DFT results

Li10BaMg2 (space group Fmmm), (021) surface / r²SCAN / surface energy per unit area 0.49 J/m2
(100) Pd$_{3}$Bi$_{2}$S$_{2}$ surface (space group No. 199) / r²SCAN / surface energy per unit area 0.64 J/m2
(10$\bar{1}$0) Ta$_{2}$V$_{3}$Ge surface (space group No. 194) / r²SCAN / surface energy per unit area 2.42 J/m2
(001) Fe$_{2}$Zn surface (space group No. 139) / r²SCAN+rVV10 / surface energy per unit area 2.06 J/m2
LBO (LBO), (100) surface plane / r²SCAN / surface energy per unit area 0.83 J/m2
(101) Na$_{2}$Pt$_{4}$Sb$_{3}$ surface (space group No. 64) / r²SCAN / surface energy per unit area 0.63 J/m2
(112) La$_{4}$Cu$_{2}$O surface (space group No. 139) / r²SCAN / surface energy per unit area 0.87 J/m2
(100) CdVO$_{3}$ surface (space group No. 62) / r²SCAN+rVV10 / surface energy per unit area 0.96 J/m2